Computed values

[DFT (r2SCAN)] sodium calcium phosphate [Cmcm, No. 63]: electron effective mass me* along the c direction = 0.48 m0, effective electron mass in the a direction = 0.52 m0, effective mass of electrons along the crystallographic b axis = 0.53 m0
[DFT (r2SCAN)] ZrTiPd2Sn2 [Pm]: energy spacing of the two uppermost valence bands = 0.00 eV
[hybrid DFT (HSE06)] Mn3OF5 [Cmmm, No. 65]: calculated VBM–CBM gap = 0.00 eV
[r²SCAN+rVV10] RhSr3Sb3 [C2/m, No. 12]: Sr 4d PDOS at EF (states/eV/Sr atom) = 0.25, Rh 4d PDOS at EF (states/eV/Rh atom) = 0.81, Sb 5s PDOS at EF (states/eV/Sb atom) = 0.019, Sb 5p PDOS at EF (states/eV/Sb atom) = 0.42
[r²SCAN+rVV10 shifted to the HSE06 gap] C8H8Cu3I3N6S [P-1, No. 2]: direct-transition absorption onset at α = 1 × 10⁴ cm⁻¹ = 3.38 eV, calculated optical absorption onset relative to Eg = 0.08 eV, direct-transition absorption onset at α = 10 × 10⁴ cm⁻¹ = 4.37 eV, direct contribution to the absorption coefficient at 589 nm = 0.00 per μm, maximum theoretical PV efficiency for a 0.5-micrometer-thick absorber (direct absorption only) = 1.7 %
[DFT (r2SCAN)] Rh5Hf3 [Cmmm, No. 65]: formation energy from the elements = -0.94 eV per atom
[DFT (r2SCAN)] BaLaMg4Pt2 [Amm2]: CIELAB lightness L* = 80, a* (CIELAB colour) = 0.00, color parameter b* = 5, C* = 5
[hybrid DFT (HSE06)] PtSeS [C2/m, No. 12]: calculated VBM–CBM gap = 1.20 eV
[DFT (r2SCAN)] Sc8PSe4S3 [R-3m, No. 166]: Sc 3d PDOS at EF (states/eV/Sc atom) = 0.83, P 3p PDOS at EF (states/eV/P atom) = 0.045, Se 4p PDOS at EF (states/eV/Se atom) = 0.075, S 3p PDOS at EF (states/eV/S atom) = 0.040
[r²SCAN+U] perovskite FeTiO3 [Pnma]: conduction-band density-of-states effective mass = 3.3 m0, Nc at 300 K = 1.5e+20 cm⁻³, CB1–CB2 separation within the CBM spin channel = 0.00 eV, hole effective mass mh* = 36 m0, effective hole mass for density of states calculations = 24 m0, effective DOS Nv (T = 300 K) = 3e+21 cm⁻³
[DFT (r2SCAN)] SnRhNiSc [F-43m, No. 216]: plasma frequency = 3.32 eV, root-mean-square Fermi velocity = 3.67 ×10⁵ m/s, resistivity–mean free path product (ρλ) = 17.8 ×10⁻¹⁶ Ω m²
[DFT (r2SCAN)] Ta3Mo2Au [P4/mmm]: absorptive part of the interband relative permittivity at 0.5 eV = 51, absorptive part of the interband relative permittivity at 0.75 eV = 36, absorptive part of the interband relative permittivity at 1 eV = 32, absorptive part of the interband relative permittivity at 1.25 eV = 31, absorptive part of the interband relative permittivity at 1.5 eV = 29, absorptive part of the interband relative permittivity at 2 eV = 32